compound, symmetry, case, method, remark, magnetic moment [μB per atom], observed
CeIr2Sn2, P4/nmm, -, DFT (r2SCAN), -, 0.20, -
(11-20) trigonal Ni7Cu2 surface, No. 162, 6.4 Å thin film, hybrid DFT (HSE06), "doubtful: the cells may be in different spin or electronic states, so their differences needn't come from the stated change", 0.69, -
LaCo2P2, P4/nmm, -, DFT-PBEsol, -, 0.11, "LaCo2P2 (tetragonal, I4/mmm): saturation moment per atom 0.156 μB (magnetic measurement)"
tetragonal Ru4FeGa5, No. 123, -, HSEsol, -, 0.28, -
trigonal Mn3Rh2Pt, No. 164, -, DFT-PBEsol, -, 2.16, -
(110) tetragonal FePt4Pd4 surface, No. 139, 11.6 Å thin film, hybrid DFT (HSE06), -, 0.78, -
tetragonal Ir2PtCo3, No. 123, -, rVV10, -, 0.54, -
hexagonal VSe2, No. 187, "freestanding sheet, 1-layer", optB88-vdW, -, 0.31, -
(0001) 1T-Li2NiO2 surface, -, 4.9 Å thin film, WC, -, 0.40, -
tetragonal CoNi5In2, No. 139, -, DFT-PBEsol, -, 0.33, -
Co4Ni8Cu, C2/m, "(100) surface, 3.9 Å film", DFT-PBEsol, -, 1.03, -
(110) wolframite NiWO4 surface, -, 10.6 Å thin film, SCAN+rVV10, not the ground state, 0.33, -
(101) tetragonal MnAl surface, No. 141, 6.6 Å thin film, DFT-PBEsol, -, 1.48, -
tetragonal CoNi5, No. 123, -, PBEsol+SOC, -, 0.80, -
Rb2MnCu2Te4, -, "(110) thin film, approximately 8 Å thick, indexed in the ordered unit cell, with S on the outermost Te sites", DFT (r2SCAN), -, 0.33, -
(11-20) trigonal KMnVF6 surface, No. 149, 8.2 Å thin film, HISS, -, 0.78, -
tetragonal HoPd2Si2, No. 139, -, DFT-PBEsol, -, 0.72, -
CoRhF6, R-3, "(11-20) surface, 5.0 Å film", DFT (r2SCAN), -, 0.50, -
(100) monoclinic MnBiS2Br surface, No. 12, 6.2 Å thin film, DFT (r2SCAN), not the ground state, 1.00, -
(010) monoclinic NdO2 surface, No. 12, 8.0 Å thin film, DFT (r2SCAN), -, 1.00, -
monoclinic RuIr3Co, No. 12, -, DFT (LDA), -, 0.30, -
(100) tetragonal BaLaFeO4 surface, No. 107, 9.4 Å thin film, hybrid DFT (HSE06), -, 0.71, -
rhombohedral Co2Cu5, No. 166, -, optPBE-vdW, -, 0.45, -
(110) tetragonal Cr3Si4 surface, No. 139, 4.3 Å thin film, DFT-PBEsol, -, 0.20, -
MnPtGe, P-6m2, "(11-20) surface, 10.6 Å film", MS-B86bl, -, 1.33, -
tetragonal BaCuCrAs2, No. 119, -, HISS, -, 0.60, -
(110) tetragonal FePd2Au surface, No. 123, 3.9 Å thin film, DFT (r2SCAN), -, 1.05, -
VCr2Pt8, Immm, "(001) surface, 5.8 Å film", PBEsol+SOC, -, 0.63, -
(010) monoclinic GdO2 surface, No. 12, 5.8 Å thin film, hybrid DFT (HSE06), -, 2.33, -
(11-20) rhombohedral Fe2CoNi surface, No. 160, 7.4 Å thin film, HISS, -, 2.29, -
CaRuO3, -, "(001) thin film, thickness ≈ 8 Å, Se substituted for the outermost O", DFT (r2SCAN), -, 0.27, -
(11-20) rhombohedral ScVO3 surface, No. 148, 10.3 Å thin film, AM05, -, 0.40, -